With r2SCAN, we obtain for a neutral O vacancy in NaTbSi2O6 [P-1] (remark: 4f moments left out) a ΔM_tot per vacancy of 0.00 Bohr magnetons.

With r2SCAN+rVV10, we obtain for a neutral sulfur monovacancy in CdI2-type HfS2 a ΔM_tot per vacancy of 0.00 Bohr magnetons.

With r2SCAN+rVV10, we obtain for a neutral tellurium monovacancy in Cd1 Mg1 Te4 Zn2 [I-42m] a ΔM_tot per vacancy of 0.00 Bohr magnetons.

Calculations on a neutral O vacancy in Li3CuO2 [Ibam] with r2SCAN yield a ΔM_tot per vacancy of 0.00 Bohr magnetons.

Calculations on a neutral oxygen monovacancy in double perovskite Ca2CoTeO6 with r2SCAN+U yield a ΔM_tot per vacancy of 0.00 Bohr magnetons.

With r2SCAN, we obtain for a neutral nickel monovacancy in L12 NiPt3 [Pm-3m] a ΔM_tot per vacancy of 1.52 Bohr magnetons.

With r2SCAN, we obtain for a neutral sulfur monovacancy in Ge1 S4 Tl4 [Cc] a ΔM_tot per vacancy of 0.00 Bohr magnetons.

With r2SCAN+rVV10, we obtain for a neutral silver monovacancy in Ag2 Ga1 In1 Se2 Te2 [C2] a ΔM_tot per vacancy of 0.00 Bohr magnetons.

Calculations on a neutral bismuth monovacancy in Au1 Bi2 [I4/mmm] with r2SCAN+rVV10 yield a ΔM_tot per vacancy of 0.00 Bohr magnetons.

Calculations on a neutral molybdenum monovacancy in Mo2 O4 Zn1 [Fd-3m] with r2SCAN+U yield a ΔM_tot per vacancy of 2 Bohr magnetons.

With r2SCAN+rVV10, we obtain for a neutral silver monovacancy in Ag2 Cs2 Te4 Zr1 [C222] a ΔM_tot per vacancy of 0.00 Bohr magnetons.

Calculations on a neutral sulfur monovacancy in As1 S1 Si1 [P-1] with r2SCAN yield a ΔM_tot per vacancy of 0.00 Bohr magnetons.

With r2SCAN+rVV10, we obtain for a neutral selenium monovacancy in Ba3 Bi2 Se6 [C2/m] a ΔM_tot per vacancy of 0.00 Bohr magnetons.

With r2SCAN, we obtain for a neutral Ga vacancy in CaPt4Ga2 [I4/mmm] a ΔM_tot per vacancy of 0.00 Bohr magnetons.

Calculations on a neutral nitrogen monovacancy in La2 N3 Si1 [Cmce] with r2SCAN yield a ΔM_tot per vacancy of 0.00 Bohr magnetons.

Calculations on a neutral gallium monovacancy in Ga2 N2 Ti3 V1 [P3m1] with r2SCAN yield a ΔM_tot per vacancy of 0.06 Bohr magnetons.

With r2SCAN+D4, we obtain for a neutral tellurium monovacancy in Ge2 Te3 [P-31m] a ΔM_tot per vacancy of 0.00 Bohr magnetons.

Calculations on a neutral silicon monovacancy in Be1 Cu2 Si1 Te4 [I-42m] with r2SCAN+rVV10 yield a ΔM_tot per vacancy of 0.00 Bohr magnetons.

With r2SCAN, we obtain for a neutral zinc monovacancy in CsCl-type LuZn a ΔM_tot per vacancy of 0.00 Bohr magnetons.

Calculations on a neutral scandium monovacancy in Ag1 Ge2 Sc2 [P4/mbm] with r2SCAN yield a ΔM_tot per vacancy of 0.00 Bohr magnetons.

Calculations on a neutral Ag vacancy in Ba2Ag2Te3 [C2/m] with r2SCAN yield a ΔM_tot per vacancy of 0.00 Bohr magnetons.

Calculations on a neutral zinc monovacancy in ilmenite-type ZnTiO3 with r2SCAN yield a ΔM_tot per vacancy of 0.00 Bohr magnetons.

Calculations on a neutral Ba vacancy in Ba2Lu2O5 [Ima2] with r2SCAN yield a ΔM_tot per vacancy of 0.00 Bohr magnetons.

Calculations on a neutral oxygen monovacancy in Mo1 O4 Zr1 [P2/c] with r2SCAN yield a ΔM_tot per vacancy of 0.00 Bohr magnetons.